First-principles data

| Compound | Space group | Case | Theory | Remark | Surface energy [J/m²] | experimental value |
|---|---|---|---|---|---|---|
| CdZnSSe(11-20) surface | P3m1 | 4.0 Å film | DFT (PBEsol) | - | 0.32 | - |
| Ni(001) surface | Fm-3m | 3.5 Å film | EAM (force field) | - | 1.91 | Ni (Fm-3m): mean surface energy 2.28 J/m² (solid-vapor surface) |
| hcp Al | P63/mmc | (10-10) surface, 9.9 Å film | EAM (force field) | - | 0.69 | Al (Fm-3m): mean surface energy 0.98 J/m² (crystal-vapor) |
| In3PAs2(11-20) surface | P3m1 | 8.6 Å film | DFT (PBE) | - | 0.46 | - |
| Ru3Rh4(100) surface | C2/m | 8.9 Å film | DFT (LDA) | doubtful: it includes the strain energy of another functional's geometry | 3.34 | - |
| PdNiSi2 | Pmn21 | (100) surface, 6.8 Å film | DFT (PBE) | doubtful: it includes the strain energy of another functional's geometry | 1.56 | - |
| ordered W0.5Mo0.5Si2(100) surface | C2/m | 7.9 Å film | SevenNet-0 (machine-learned potential) | - | 1.23 | - |
| PtAu(11-20) surface | P-6m2 | 7.0 Å film | DFT (PBEsol) | - | 1.67 | - |